First-principles data

tungsten(VI) oxide (Pm-3m) (under uniaxial strain of +2% in the [001] direction, other dimensions fixed) was studied in PBE, where its minimum optical phonon frequency ω_min at the Γ point (imaginary modes negative) equals -390.1 cm^-1.

Within mBJ, strontium nickel tungstate (Fm-3m) (using the Ba2NiWO6 cell parameters) is found to have a net magnetization of 0.2 μB per atom.

TaNbSi2C4 (P3m1) (P3m1 site ordering, fraction of unlike pairs = 30%) was studied in PBEsol, where its near-Fermi-level density of states (DOS, window half-width ≈ 0.4 eV) equals 0.346 states/eV per atom and its ΔE relative to the P3m1 ordered structure (40% unlike pairs) equals -47.38 meV per atom.

Within PBEsol, MgZnO2 (P3m1) is found to have a polycrystalline shear wave velocity of 3.183 km s⁻¹ and a θ_D from elastic constants of 467.4 K.